When rocksalt MgO with 4 Mg replaced by Be in a supercell of 16 formula units (one quasi-random cell, (001) film clamped to the lattice of TiN, space group P1, pseudocubic axes a ≤ b) is calculated with GGA-PBEsol (remark: not checked against measurements), the unit-cell edge length a is 4.192 Å, the b-axis lattice constant is 4.197 Å, the c is 4.176 Å, the V/Z is 18.35 Å³ and the maximum deviation from 90° of the angles between lattice vectors is 1.5 deg. When NH₂ adsorption on the pristine TiN(111) slab with Ti termination (molecular adsorbate, areal density 1.08 nm⁻²) is calculated with r²SCAN+rVV10 (remark: the slab's magnetism is unchecked; the slab's magnetism is probably much exaggerated), the shortest N-Ti bond length between adsorbate and surface is 2.15 Å and the largest change in N-H bond length on adsorption is 0.002 Å. We ran PBE0-D3(BJ) on gaseous Ge(hfac)2 (hfac: hexafluoroacetylacetonato) and found that its shortest Ge-O bond in the coordination sphere of the central atom is 1.962 Å, its max. Ge-O bond length (central atom to ligand) is 2.202 Å, its IAO net atomic charge on the central germanium atom is 0.90 e and its q(Ge) of the central atom from Bader analysis is 1.44 e. We ran RPBE on O solute at the (11-22)[1-100] symmetrical tilt grain boundary in hcp Ru (one solute per 0.95 nm² of boundary area) (remark: the same calculation in r2SCAN missed its lab check) and found that its segregation energy at the most stable site, relative to an interstitial site in bulk Ru (negative = favorable segregation) is -0.59 eV. When dissociative electron attachment to gas-phase InH(OH)₂ forming OH⁻ and InH(OH) is calculated with CCSD(T)//ωB97X-D3(BJ) (remark: not checked against measurements), the thermochemical reaction threshold ΔE(0 K) is 2.04 eV. When an O atom (bonded to 1 In, 1 Ga and 1 Zn; 3.03 Å from the defect) at an O vacancy holding two H (charge 0; as two H on metals; the missing O was bonded to 1 In, 1 Ga and 1 Zn; nearest metals Zn at 2.6 Å, In at 2.6 Å, Ga at 2.7 Å, Zn at 2.9 Å and Zn at 3.2 Å) in low-density amorphous InGaZnO₄ (5.53 g/cm³) is calculated with r²SCAN (remark: not checked against measurements; a learned potential made the glass; with the core hole its sign may differ), the O 1s binding energy shift without final-state effects, relative to the O average in the defect-free film is -0.03 eV and the defect-induced initial-state shift in the O 1s binding energy of the same atom is 0.05 eV. When tantalum metal (Ta) in Im-3m (pure shear stress on the (112) plane in the [11-1] direction) is calculated with r²SCAN, the lowest Christoffel eigenvalue ρv² over all propagation directions at 8.8% shear strain is 26.2 GPa. When a Si dangling bond (backed by two Ge and one O) with B in place of the Si near the interface of HfO2/SiO2 on Si0.75Ge0.25(001) strained to Si (0.4 Å into the Si0.75Ge0.25 from interface 4, the lower (001) face of Si0.75Ge0.25 against SiO2) is calculated with HISS (remark: one site in one model; shallow levels aren't counted), the stable charge state across the Si₀.₇₅Ge₀.₂₅ band gap is 0.00 e. We ran ωB97M-V//ωB97X-D3(BJ) on the dissociation of gaseous As(OH)₂ into As(OH) and OH (remark: not checked against measurements) and found that its bond dissociation energy (BDE) at 0 K is 3.54 eV. We ran rev-vdW-DF2 on Ir(PF₃)₂* → Ir(PF₃)* + PF₃* on Al/Ir-terminated IrAl(110) (remark: an earlier saddle may be higher) and found that its r(Ir···P) of the scissile bond in the transition structure is 3.55 Å, its magnitude of the imaginary frequency at the transition state in the rigid-slab approximation is 29 1/cm, its Q_ads^TS (Bader, net) is -0.70 e and its ΔE_ZPE‡ for the forward reaction is -0.01 eV. We ran rev-vdW-DF2 on substitutional S at a site 4.4 Å below the W(110) surface (remark: this method missed its lab check on pure metals) and found that its energy to replace one tungsten atom with sulfur, using gaseous H₂S minus H₂ as the source and solid tungsten as the sink is 2.08 eV. We ran harmonic transition-state theory on optB88-vdW//rev-vdW-DF2 on the dissociation of Mo(NH₃)(CO)₂* into Mo(NH₃)(CO)* and CO* on Mo/N-terminated β-Mo₂N(001) (remark: the same calculation in rev-vdW-DF2 missed its lab check on barriers; no saddle, as the path falls straight to the products) and found that its lg(k_rev/s⁻¹) at 300 °C, site-normalised, unit coverages is 11.4. When Si on the N site in wurtzite aluminum nitride in P6₃mc (spin-polarized, total moment 3 μB at charge state +2 and 2 μB at charge state +1) is calculated with HISS + one-dimensional multiphonon theory with HSE06 coupling (remark: the spin is unsure; such values missed their lab check badly, and real capture can be far faster), the direct nonradiative multiphonon hole capture cross section at T = 300 K, initial charge state +1 is 4.8e-24 cm². We ran ωB97M-V//ωB97X-D3(BJ) on the gas-phase dissociative ionization e⁻ + MoOFCl → MoOF + Cl⁺ + 2 e⁻ (remark: not checked against measurements) and found that its thermochemical reaction threshold ΔE(0 K) is 17.35 eV. We ran ωB97M(2)//PBE0-D3(BJ) on the gas-phase reaction GeEt → Ge + Et and found that its BDE at 298 K is 231.4 kJ/mol. We ran ωB97X-D3(BJ) on gaseous SiMeCl⁺ (doublet, cation of: chloro(methyl)silicon) and found that its zero point energy (ZPE) is 1.022 eV, its minimum harmonic frequency ω_min is 77 1/cm and its highest harmonic frequency ω_max is 3188 1/cm. When the reaction O-H* + Hf(NMe2)4 → O-Hf(NMe2)3* + HNMe2 (Hf(NMe2)4 = tetrakis(dimethylamido)hafnium) at a full inhibitor layer of butylamine (bound by BuNH2 + OH* → C4H10N* + H2O; 4.2 per nm²), less one molecule per cell, on amorphous HfO2 with 6.7 OH per nm² (1.19 nm² cell, gas at 10 Pa) is calculated with transition-state theory on ωB97M-V//r²SCAN+rVV10 (remark: not checked against measurements; from a constrained structure, not a true saddle; one patch of a glass that a learned potential made; the top may be a constrained point on the way into the layer; with estimated vibrations), the activation energy of the reaction from the adsorbed state, from the local Arrhenius slope at 250 °C is 0.58 eV, the decadic logarithm of the rate coefficient in s⁻¹ for reaction out of the adsorbed state at 250 °C is 1.9 and the log10 of the reaction probability per impingement at T = 250 °C is -9.0. We ran r²SCAN+rVV10 on Ge(100)-(2×1), with one OH and one H on each dimer, and every OH on the same side of the row (remark: a thin slab's edges, which may be those of its other face) and found that its valence band edge position vs. vacuum is -5.05 eV and its CBM energy relative to vacuum is -3.73 eV. When Rh₃Te₂ in Cmcm (r2SCAN-relaxed structure, a < c < b) is calculated with r²SCAN+SOC, the G/A (ballistic) across (111) is 0.544 ×10¹⁵ S/m². When an adlayer of atomic F on Si-terminated IrSi(011) (axes b < a < c) (1.57 nm² cell) is calculated with r²SCAN+rVV10//rev-vdW-DF2 (remark: not checked against measurements; the surface itself rearranges), the E_f per adsorbate at 5.7 nm⁻² (average, referenced to F₂(g)) is -4.35 eV and the E_f per adsorbate at 6.4 nm⁻² (average, referenced to F₂(g)) is -4.24 eV. We ran HSE06 on r²SCAN+rVV10 geometries on monoclinic P21/c ZrO₂ (in-plane lattice fixed to the polar phase's (001) plane at +1% biaxial strain, most stable orientation of this phase) (remark: not checked against measurements) and found that its highest occupied level relative to that of the polar Pca2_1 film, aligned at the anions is -0.06 eV and its ΔE_C relative to the polar Pca21 film (aligned at the anions) is -0.32 eV. We ran r²SCAN-D4//ωB97X-D3(BJ) on gaseous NMe3 (name: trimethylamine) (remark: this method's mean absolute error is over its lab check's limit) and found that its vertical ionization energy is 8.19 eV. We ran r²SCAN + Kubo-Greenwood on PBEsol geometries on B randomly substituted for Si in titanium disilicide (TiSi₂) in Fddd (Si-site fraction 4%, overall site fraction 2.9/100, no phonons, direction-averaged) (remark: not checked against measurements; over 15% unsure, as the sampled cells differ; the extrapolation to zero broadening is over 20% unsure) and found that its residual resistivity ρ_0 is 8.4 μΩ cm and its ratio of residual resistivity ρ_0 to defect content is 2.9 μΩ cm per % of sites. We ran rev-vdW-DF2 on the surface reaction Al(C₂H₅)F_ads → Al(C₂H₅)_ads + F_ads on CoAl(110), Al/Co termination (remark: this method missed its lab check) and found that its activation barrier relative to the adsorbed reactant is 0.62 eV.